Crystal	Case	Method	Remark	r(Ni–Si) for the bond formed in the first product [Å]	Mayer bond order between the newly bonded Ni and Si atoms in the first product	Hirshfeld charge of Ni in the first product [e]
gas-phase silylation Ni(tmeda)Cl2 + SiHCl3 → Ni(SiCl3)(tmeda)Cl + HCl	tmeda: tetramethylethylenediamine	ωB97X-D3(BJ)	a ground state's spin is unsure	2.34	0.89	0.18